Computed values

SOGGA run on HfCu2Ni (space group Pmn21) (remark: doubtful: it includes the strain energy of another functional's geometry) finished: energy of mixing ΔE_mix (reference states: HfNi3 and HfCu3, both in space group Pmmn) = 0.349 meV atom⁻¹